First-principles data

AuAg₇ (space group No. 2) / PBEsol / volume 16.7 Å³ per atom